First-principles data

wurtzite GaN (P63mc), Fe on Ga's site next to interstitial H, charge +1, spin 5/2, about C3v symmetry, nucleus: N with 1 H at 1.01 Å and 3 Ga at 1.95 Å, 3.06 Å from the atom with the most spin / r2SCAN on HSE06 geometries (remark: in a test radical the isotropic part was over 25% off the all-electron value) / ¹⁴N isotropic hyperfine coupling constant: 0.62 MHz / axial part b of the ¹⁴N hyperfine interaction (A∥ = a_iso + 2b): 0.48 MHz
wurtzite aluminum nitride, nitrogen-on-aluminum antisite defect, charge +1, spin 1/2, about Cs symmetry, nucleus: N with 1 N at 1.44 Å and 3 Al at 1.98 to 2.11 Å, 1.44 Å from the atom with the most spin / HSE06 / ¹⁴N isotropic hyperfine coupling constant: 0.64 MHz / axial part b of the ¹⁴N hyperfine interaction (A∥ = a_iso + 2b): 4.13 MHz / ¹⁴N NQCC: 5.97 MHz / asymmetry parameter η: 0.18 / net spin within the atom's Voronoi cell: 0.062 electrons / s-orbital spin population in the atom's PAW sphere: 0.001 electrons
β-silicon nitride (P63/m), carbon in an interstitial position, charge 0, spin 1, about Cs symmetry, nucleus: N with 1 C at 1.40 Å, part of the defect and with the most spin / HSE06 / ¹⁴N isotropic hyperfine coupling constant: 17.5 MHz / axial part b of the ¹⁴N hyperfine interaction (A∥ = a_iso + 2b): -20.4 MHz / ¹⁴N NQCC: -1.82 MHz / asymmetry parameter η: 0.24 / net spin within the atom's Voronoi cell: 1.504 electrons / s-orbital spin population in the atom's PAW sphere: 0.032 electrons
sinoite (disilicon dinitride oxide), carbon on the nitrogen site adjacent to the nitrogen vacancy, charge -1, spin 1/2, about C1 symmetry, nucleus: N with 3 Si at 1.69 to 1.74 Å, 1.72 Å from the atom with the most spin / PBEsol on HSE06 geometries / ¹⁴N isotropic hyperfine coupling constant: 15.6 MHz / axial part b of the ¹⁴N hyperfine interaction (A∥ = a_iso + 2b): 1.65 MHz / ¹⁴N NQCC: -1.78 MHz / net spin within the atom's Voronoi cell: 0.034 electrons